First-principles data

Q: What does r²SCAN+rVV10 on rescaled r²SCAN geometries give for diffusion of interstitial P in Ta2N (P-31m) (at the energy minimum P displaces one N atom and sits on its lattice site) (remark: not checked against measurements; the lowest interstitial has a host atom off its site, which may take a high barrier to reach; in the undisturbed crystal it would dissolve less, bind to vacancies more strongly and perhaps move faster; reaching this path from the most stable site may cost more)?
A: The diffusion barrier in the (001) plane without zero-point correction is 2.61 eV and the ZPE-corrected (001) in-plane migration barrier (ZPE from r2SCAN) is 2.58 eV.